We ran ωB97M-V//ωB97X-D3(BJ) on the gas-phase dissociation ZrCl4(SMe2)⁺ (in loosely held pieces) → ZrCl3(SMe2) + Cl⁺ (remark: not checked against measurements) and found that its dissociation energy at 0 K is 8.70 eV.

When the gas-phase dissociation AlCl2(OMe)⁻ → AlCl2⁻ + OCH3 is calculated with ωB97M-V//ωB97X-D3(BJ) (remark: not checked against measurements), the dissociation energy at 0 K is 3.22 eV.

When the gas-phase dissociation Rh(MeCp)⁺ → Rh⁺ + MeCp is calculated with ωB97M-V//ωB97X-D3(BJ) (remark: not checked against measurements; unsure, as CCSD(T) disagrees; an atom's spin-orbit lowering may be too small), the dissociation energy at 0 K is 4.00 eV.

When the gas-phase dissociation SiCl(OEt)⁻ → SiCl + OEt⁻ is calculated with ωB97M-V//ωB97X-D3(BJ) (remark: not checked against measurements), the dissociation energy at 0 K is 3.59 eV.

We ran ωB97M-V//ωB97X-D3(BJ) on the gas-phase dissociation La(OMe)⁺ → La⁺ + OCH3 (remark: not checked against measurements; an atom's spin-orbit lowering may be too small) and found that its dissociation energy at 0 K is 5.13 eV.

We ran ωB97M-V//ωB97X-D3(BJ) on the gas-phase dissociation Bi(NMe2)3⁺ → Bi(NMe2)2 + NMe2⁺ (remark: not checked against measurements; a ground state's spin is unsure; the ion is taken intact, though it has a lower isomer) and found that its dissociation energy at 0 K is 3.86 eV.

We ran ωB97M-V//ωB97X-D3(BJ) on the gas-phase dissociation InEt2(hmds)⁺ → InEt2 + hmds⁺ (rearranged) (hmds: bis(trimethylsilyl)amido) (remark: not checked against measurements) and found that its dissociation energy at 0 K is 1.85 eV.

We ran ωB97M-V//ωB97X-D3(BJ) on the gas-phase dissociation ZnCl(OH)⁻ → Zn(OH) + Cl⁻ (remark: not checked against measurements) and found that its dissociation energy at 0 K is 1.59 eV.